{"formula": "CdAu2GeS4", "sg": "Pna21", "xc": "G₀W₀@r²SCAN (with r²SCAN's spin-orbit coupling added)", "calculated smallest direct gap from G0W0 with spin-orbit coupling [eV]": 3.15, "calculated E_g,dir − E_g (G0W0+SOC) [eV]": 0.10}
{"formula": "Fe2Ir intermetallic", "sg": "Cmcm, orthorhombic", "case": "(001) face", "xc": "DFT-r2SCAN", "workfunction [eV]": 5.0}
{"formula": "scandium titanium nitride ScTi3N4", "sg": "R-3m, rhombohedral", "xc": "DFT-r2SCAN", "bulk elastic modulus [GPa]": 274}
{"formula": "SrZnPF", "sg": "P4/nmm, tetragonal", "xc": "AMSET without the carriers' screening of phonons (r²SCAN's bands fitted to HSE06's, with spin-orbit coupling)", "p-type carrier mobility at 600 K computed with AMSET [cm²/Vs]": 9, "(S²σ)_max for hole doping (AMSET, T = 600 K) [μW/(cm K²)]": 17.1, "p-type Seebeck coefficient S (10¹⁹ cm⁻³, 600 K, AMSET) [μV/K]": 486, "p-type zT_max at 600 K for an assumed κ_lat": 0.65, "hole mobility μ_h at 600 K along the second-highest-mobility axis (AMSET) [cm²/Vs]": 13, "polar optical phonon scattering rate of holes in the pure crystal at 600 K [per ps]": 312.4}
{"formula": "Mg2Ge3O8", "sg": "C2/m, monoclinic", "xc": "DFT-r2SCAN", "formation enthalpy [eV per atom]": -2.2}
{"formula": "YMgPd intermetallic", "sg": "P-62m, hexagonal", "xc": "DFT-r2SCAN", "shear modulus μ [GPa]": 18, "Young's modulus (Y) [GPa]": 51}
{"formula": "PZT 50/50 (Pb2ZrTiO6)", "sg": "I4mm, tetragonal", "case": "(001) face", "xc": "DFT-r2SCAN", "γ_surf [J m-2]": 0.8}
{"formula": "Ba3Cu2O5", "sg": "Immm", "xc": "r²SCAN+U", "density ρ [g/cc]": 6.31, "E_compound − E_competing phases [meV per atom]": 25}
{"formula": "Ba2Nb5O9", "sg": "P4/mmm", "xc": "Meep, on r²SCAN", "365 nm extinction ratio as a wire-grid polarizer [dB]": 12.1, "WGP transmittance at 365 nm [%]": 66}
{"formula": "Sr-122 (SrFe2As2)", "sg": "I4/mmm, tetragonal", "xc": "DFT-r2SCAN", "net magnetic moment μ [Bohr magnetons per atom]": 0.0}
{"formula": "sodium hexatitanate (Na2Ti6O13)", "sg": "C2/m, monoclinic", "case": "(110) face", "xc": "DFT-r2SCAN", "γ_surf [J m-2]": 0.9}
{"formula": "TlSn4S8", "sg": "C2/m", "xc": "r²SCAN+rVV10", "spin polarization of the current (negative for minority spin) [%]": 0.00, "rms electron velocity at the Fermi level [10⁵ m/s]": 4.86, "minimum plasma frequency over all directions [eV]": 0.66, "resistivity × mean free path (ρλ) [10⁻¹⁶ Ω m²]": 46.4, "product of bulk resistivity and mean free path along the most favourable axis [10⁻¹⁶ Ω m²]": 31.7, "highest ρλ among the transport axes [10⁻¹⁶ Ω m²]": 534.0}
{"formula": "titanium chromium carbide Ti2Cr2C3", "sg": "R-3m, rhombohedral", "case": "no spin", "xc": "DFT-r2SCAN", "formation enthalpy [eV per atom]": -0.5}
{"formula": "magnesium beryllium telluride MgBeTe2", "sg": "I-42d, tetragonal", "xc": "QSGW with the vertex", "quasiparticle band gap from QSGW including vertex corrections [eV]": 3.61, "minimum direct band gap from QSGW with vertex corrections [eV]": 3.61}
{"formula": "Sr3Pd2Au3", "sg": "Cmcm", "xc": "DFT-PBEsol", "density ρ [g/cc]": 9.12, "E_compound − E_competing phases [meV per atom]": 66, "total density of states (TDOS) at E_F [per eV per atom]": 0.39}
{"formula": "Cu2CdSiSe4", "sg": "Pmn21, orthorhombic", "xc": "strained cells' levels (r²SCAN, without spin-orbit coupling)", "hole deformation potential [eV]": 1.7}
{"formula": "Ti4TaOs intermetallic", "sg": "C2/m, monoclinic", "xc": "DFT-r2SCAN", "bulk elastic modulus [GPa]": 164}
{"formula": "carbon diselenide (CSe2)", "sg": "Cmce, orthorhombic", "xc": "optB86b-vdW", "density ρ [g/cc]": 3.36, "E_compound − E_competing phases [meV per atom]": 743}
{"formula": "β-aluminum titanate", "sg": "Cmcm, orthorhombic", "xc": "r²SCAN, quasi-harmonic to first order", "mean linear thermal expansion coefficient at 300 K from r2SCAN [10⁻⁶/K]": 7.0, "linear thermal expansivity α averaged from 300 K to 1000 K using the r2SCAN meta-GGA [10⁻⁶/K]": 8.8, "average Grüneisen parameter at 300 K (r2SCAN)": 1.47, "(∂P/∂T)_V at 300 K (r2SCAN) [MPa/K]": 4.05, "observed": "linear thermal expansion coefficient = 1 10⁻⁶/K"}
{"formula": "Gd2HgO4", "sg": "P-3m1", "xc": "r²SCAN, from the elastic constants", "polycrystalline P-wave velocity V_P [km s⁻¹]": 4.11, "polycrystalline shear wave velocity v_s [km s⁻¹]": 1.48, "Debye temperature θ_D calculated from elastic constants [K]": 163}
{"formula": "ErCuSe2", "sg": "P3m1", "xc": "r²SCANh", "remark": "4f moments left out", "net magnetic moment μ [Bohr magnetons per atom]": 0.0}
{"formula": "lithium indium germanide Li3InGe", "sg": "R3m, rhombohedral", "xc": "G₀W₀@r²SCAN", "G0W0 electron lifetime at 2 eV [fs]": 6.7, "inelastic mean free path (IMFP) of 2 eV electrons from G₀W₀ [nm]": 5.8, "inelastic mean free path (IMFP) of 5 eV electrons from G₀W₀ [nm]": 1.5, "inelastic lifetime τ of 2 eV holes in the G0W0 approximation [fs]": 8.9, "inelastic mean free path (IMFP) of 2 eV holes from G₀W₀ [nm]": 6.3}
{"formula": "C5N4", "sg": "I-4, tetragonal", "xc": "DFT-HSE06", "calculated energy band gap [eV]": 5.6}
{"formula": "TiSe5", "sg": "Cmcm", "xc": "r²SCAN, with independent particles", "k_film(365 nm)": 1.90, "n_film(365 nm)": 3.07}